Computed values

Compound  Space group  Case  Theory  Remark  Substitution energy [eV]
YCe₂O₃  P3̄m1, #164  gadolinium-on-yttrium substitution, 1 of 4 replaced  PBEsol  -  0.1
elemental selenium (Se)  P3₁21, #152  arsenic at a substitutional site, 1 of 27 replaced  revPBE+D3(BJ)  doubtful: it includes the strain energy of another functional's geometry  0.2
InBi₂SbS₂Te₄  -  lead-on-bismuth substitution (site 2 of 2) in a sheet, 1 of 4 replaced  r2SCAN  -  0.4
TiHfSi₄  F222, #22  magnesium-on-titanium substitution, 1 of 6 replaced  PET-OMat-S (machine-learned potential)  -  2.4
In₆P₅As  C222, #21  gallium-on-indium substitution (next to 1 As and 3 P), 1 of 12 replaced  LDA  doubtful: it includes the strain energy of another functional's geometry  -0.2
ZnMgO₂  P3m1, #156  phosphorus-on-oxygen substitution (next to 3 Mg and 1 Zn), 1 of 18 replaced  PBE  -  6.9
gallium monoarsenide (GaAs)  P3̄m1, #164  silicon-on-gallium substitution, 1 of 18 replaced  r2SCAN  doubtful: it includes the strain energy of another functional's geometry  0.4
Al₃CuTi  P3m1, #156  zinc-on-copper substitution, 1 of 6 replaced  PBEsol  -  0.4
PbCs₂O₃  Cmc2₁, #36  tin-on-lead substitution, 1 of 6 replaced  PBEsol  -  -2.3
In₇PAs₆  R3, #146  lead-on-indium substitution (site 1 of 3), 1 of 14 replaced  r2SCAN  -  1.4
rock salt magnesium monoxide  -  fluorine-on-oxygen substitution, 1 of 16 replaced  PBEsol  -  2.8
RuTiBa₂O₆  P4/mmm, #123  niobium-on-titanium substitution, 1 of 4 replaced  SevenNet-0 (machine-learned potential)  -  0.7